DFT results

Formula; Symmetry; Method; Remark; ΔE_mix vs. I41/amd YSi2 and I41/amd YSn2 [meV/atom]
SnYSi; Fdd2, #43; SG4; doubtful: it includes the strain energy of another functional's geometry; 80.91
ordered YSn1.5Si0.5; C222_1, #20; DFT (PBEsol); doubtful: the cell and its end members may not have kept one structure; 61.00